complex of one oxygen vacancy and 2 hydrogen atoms near the interface of orthorhombic-phase Hf0.5Zr0.5O2(100) on amorphous SiO2, 0.3 Å into the orthorhombic Hf0.5Zr0.5O2 from interface 1 / TASK (remark: one site in one model; its depth differs with its charge; the same calculation in HSE06 missed its lab check) / transition level above valence band of orthorhombic Hf0.5Zr0.5O2 (+2/0) 3.51 eV
O vacancy close to the o-Hf0.5Zr0.5O2(100)/a-Al2O3 heterointerface, 3.4 Å into the amorphous Al2O3 from interface 1, at a site bonded to 3 Al / HISS (remark: one site in one model; a metastable level in HSE06; the same calculation in HSE06 missed its lab check) / transition level above valence band of orthorhombic Hf0.5Zr0.5O2 (+1/0) 4.68 eV